Rb2KMoCl6 [Fm-3m] by HSE06 with independent particles => V_d (HSE06 bands) 34.4, electronic dielectric constant ε_∞ (HSE06, IPA) 2.73, absorption coefficient α at λ = 193 nm from the HSE06 band structure 41.05 per μm
O6 Pb1 Zr2 [P-31m] by HSE06 with independent particles => V_d (HSE06 bands) 17.7, electronic dielectric constant ε_∞ (HSE06, IPA) 4.61, absorption coefficient α at λ = 193 nm from the HSE06 band structure 34.44 per μm
La2 Mg1 Mn1 O6 [R-3] by HSE06 with independent particles => V_d (HSE06 bands) 26.2, electronic dielectric constant ε_∞ (HSE06, IPA) 4.60, absorption coefficient α at λ = 193 nm from the HSE06 band structure 41.33 per μm
BiTaO4 [Pnna] by HSE06 with independent particles => V_d (HSE06 bands) 26.5, electronic dielectric constant ε_∞ (HSE06, IPA) 4.75